First-principles data

Formula & Space group & System & Method & Remark & Surface energy [J/m^2] \\
\hline
AlIn$_{2}$AsSb$_{2}$(100) surface & I-4m2, #119 & film thickness 6.6 Å & MS-B86bl & doubtful: it includes the strain energy of another functional's geometry & 0.47 \\
Hf$_{4}$TiN$_{5}$ (hafnium titanium nitride) & I4/m, #87 & (110) slab, film thickness 19.9 Å & HSE06 hybrid DFT & doubtful: it includes the strain energy of another functional's geometry & 2.42 \\
monoclinic ScOF & P21/c & (010) surface, 5.1 Å film & GGA-PBEsol & - & 2.03 \\
CoPdNi2 & I-4m2 & (100) surface, 7.1 Å film & rMS-RPBEl & doubtful: it includes the strain energy of another functional's geometry & 2.05 \\
Nb$_{3}$TiC$_{2}$N$_{2}$(100) surface & I4/mmm, #139 & film thickness 10.9 Å & HSE06 hybrid DFT & doubtful: it includes the strain energy of another functional's geometry & 1.44 \\
Cs$_{2}$MgCl$_{4}$ (cesium magnesium chloride) & I4/mmm, #139 & (001) slab, film thickness 8.4 Å & TPSS & doubtful: it includes the strain energy of another functional's geometry & 0.05 \\
Sc$_{5}$As$_{4}$Se(110) surface & I4/m, #87 & film thickness 6.0 Å & r2SCAN+D3(BJ)-ATM & - & 1.44 \\
La$_{2}$SnO (lanthanum tin oxide) & P4/nmm, #129 & (100) slab, film thickness 9.4 Å & r2SCAN meta-GGA & - & 0.98 \\
AgVF$_{6}$ (silver vanadium fluoride) & C2/m, #12 & (100) slab, film thickness 11.8 Å & HSE06 hybrid DFT & doubtful: it includes the strain energy of another functional's geometry & 0.04 \\
intermetallic NpPd$_{3}$(0001) surface & P6$_{3}$/mmc, #194 & film thickness 21.3 Å & DFT-LDA & doubtful: it includes the strain energy of another functional's geometry & 1.71 \\
molybdenum dioxide (MoO$_{2}$) & Fm-3m, #225 & (311) slab, film thickness 8.9 Å & HISS & doubtful: it includes the strain energy of another functional's geometry & 2.37 \\
CsAuTe & Pmma & (001) surface, 7.3 Å film & r2SCAN+D4+SOC & doubtful: it includes the strain energy of another functional's geometry & 0.14 \\
intermetallic ScZr$_{2}$Co(100) surface & Pnma, #62 & film thickness 9.2 Å & PET-OMAD-S (machine-learned potential) & - & 1.83 \\
Sr$_{3}$CaS$_{4}$ (strontium calcium sulfide) & P4/mmm, #123 & (110) slab, film thickness 14.7 Å & r2SCAN+D3(BJ)-ATM & - & 0.55 \\
AuCu2In4 & C2/m & (100) surface, 10.7 Å film & DFT-LDA & - & 1.25 \\
Li$_{2}$CeN$_{2}$ (lithium cerium nitride) & P-3m1, #164 & (10-11) slab, film thickness 8.0 Å & r2SCAN meta-GGA & - & 0.76 \\
intermetallic Nb$_{4}$Au(001) surface & C2/m, #12 & film thickness 21.7 Å & PET-OMat-S (machine-learned potential) & - & 1.96 \\
intermetallic Ca$_{2}$Pt$_{2}$Cd(010) surface & Immm, #71 & film thickness 8.7 Å & HSE06 hybrid DFT & doubtful: it includes the strain energy of another functional's geometry & 1.01 \\
intermetallic MoPd$_{2}$(100) surface & Cmcm, #63 & film thickness 8.2 Å & MACE-MPA-0 (machine-learned potential) & - & 1.89 \\
C40 titanium disilicide(11-20) surface & - & film thickness 8.6 Å & PET-OMat-S (machine-learned potential) & - & 1.72 \\
LiSnAs (lithium tin arsenide) & R-3m, #166 & (10-11) slab, film thickness 3.6 Å & HSE06 hybrid DFT & doubtful: it includes the strain energy of another functional's geometry & 0.45 \\
Hf$_{6}$VAs$_{2}$ (hafnium vanadium arsenide) & P-62m, #189 & (10-10) slab, film thickness 12.7 Å & HSE06 hybrid DFT & doubtful: it includes the strain energy of another functional's geometry & 1.44 \\
UCoAl & P-62m & (10-10) surface, 16.7 Å film & SevenNet-l3i5 (machine-learned potential) & - & 1.53 \\
Ag$_{2}$ClBr(100) surface & Fmm2, #42 & film thickness 5.6 Å & r2SCAN meta-GGA & - & 0.15 \\
intermetallic Sc$_{3}$NiAl$_{5}$(10-10) surface & P-62m, #189 & film thickness 5.8 Å & HSE06 hybrid DFT & doubtful: it includes the strain energy of another functional's geometry & 1.68 \\
intermetallic Mn$_{2}$AgAl$_{3}$(101) surface & P4/mmm, #123 & film thickness 10.7 Å & GGA-PBEsol & - & 1.84 \\
WRu3 & I4/mmm & (100) surface, 3.8 Å film & r2SCAN meta-GGA & - & 3.24 \\
MgY2Ga2 & P4/mbm & (100) surface, 3.7 Å film & DFT-LDA & doubtful: it includes the strain energy of another functional's geometry & 1.45 \\
intermetallic LaAgPb(11-20) surface & P6$_{3}$mc, #186 & film thickness 7.3 Å & PET-OMat-S (machine-learned potential) & - & 0.82 \\
intermetallic Ca$_{2}$Pd$_{2}$In$_{3}$(100) surface & C2/m, #12 & film thickness 9.5 Å & PET-OMat-S (machine-learned potential) & - & 0.71 \\
LaYNi$_{2}$Ge$_{4}$ (lanthanum yttrium nickel germanide) & Amm2, #38 & (110) slab, film thickness 7.4 Å & r2SCAN+rVV10 & doubtful: it includes the strain energy of another functional's geometry & 1.47 \\
intermetallic MoRu$_{2}$Ni$_{2}$(110) surface & I4mm, #107 & film thickness 3.7 Å & r2SCAN meta-GGA & - & 2.64 \\